{"formula": "HgGaBr4", "sg": "P-1", "xc": "r2SCAN+D3(BJ)", "mean electron effective mass [electron masses]": 1.25}
{"formula": "anatase TiO2", "sg": "I41/amd", "case": "+1% biaxial strain in the (001) plane", "xc": "DFT-r2SCAN", "theoretical band gap [eV]": 2.44, "lab value": "unstrained TiO2 (anatase, I41/amd): band gap 3.2 eV (bulk value)"}
{"formula": "monoclinic Ga5 In1 Se3 Te3", "sg": "Cm", "case": "at 1.5 GPa", "xc": "HSE06+D3(BJ)", "theoretical smallest direct gap [eV]": 1.551}
{"formula": "rhombohedral ordered Ta0.5Nb0.5Mo6", "sg": "R-3", "case": "+1.5% biaxial strain in the (0001) plane, other dimensions held", "xc": "DFT-r2SCAN", "remark": "doubtful", "energy relative to the unstrained cell [meV/atom]": 12.69}
{"formula": "trigonal Co2 Nb3 Ni1 Si3", "sg": "P3m1", "case": "+2% uniaxial strain along [0001]", "xc": "DFT-PBEsol", "density of states within about 0.2 eV of the Fermi level [states/eV per atom]": 0.429, "energy relative to the unstrained cell [meV/atom]": 2.754, "uniaxial stress, positive in tension [GPa]": 3.392}
{"formula": "EuCuBi", "sg": "P63/mmc", "xc": "DFT-PBEsol", "largest spin moment on one atom [μB]": 6.584}
{"formula": "tetragonal Au1 In4 Pd5", "sg": "P4/mmm", "case": "+1% biaxial strain in the (100) plane", "xc": "DFT-r2SCAN", "lattice constant c [Å]": 16.30, "density [g/cm³]": 11.40, "mean distance to the nearest neighbour [Å]": 2.807, "shortest distance from Pd to its first shell of neighbours [Å]": 2.759, "longest distance from Pd to its first shell of neighbours [Å]": 3.321, "strain normal to the (100) plane [%]": -1.579}
{"formula": "orthorhombic In3 Sc1 Ta2", "sg": "Cmmm", "xc": "PET-MAD-S 1.6 (machine-learned potential)", "shear modulus (Hill average) [GPa]": 35.57, "Young's modulus (Hill average) [GPa]": 94.97, "Poisson's ratio (Hill average)": 0.335, "longitudinal speed of sound in a polycrystal [km/s]": 3.743, "transverse speed of sound in a polycrystal [km/s]": 1.865, "elastic Debye temperature [K]": 228.3}
{"formula": "trigonal Ag2 Bi1 In5 Ni2", "sg": "P3m1", "case": "at 1 GPa", "xc": "DFT-r2SCAN", "lattice constant a [Å]": 4.530, "lattice constant c [Å]": 11.75, "density [g/cm³]": 8.874, "mean distance to the nearest neighbour [Å]": 2.757, "shortest distance from In to its first shell of neighbours [Å]": 2.633, "longest distance from In to its first shell of neighbours [Å]": 3.472}
{"formula": "rhombohedral F6 In1 Ru1", "sg": "R-3m", "xc": "HISS", "remark": "not the ground state", "theoretical band gap [eV]": 2.28}
{"formula": "rhombohedral Ag3 Co1 Sr4", "sg": "R-3m", "xc": "DFT-PBEsol", "remark": "not the ground state", "net magnetic moment [μB per atom]": 0.05}
{"formula": "IrAl5", "sg": "P4/mmm", "xc": "DFT-r2SCAN", "density [g/cm³]": 5.915, "mean distance to the nearest neighbour [Å]": 2.708, "lattice constant a [Å]": 2.857, "lattice constant c [Å]": 11.25, "mean distance from the Ir site to its 12 nearest neighbours [Å]": 2.677}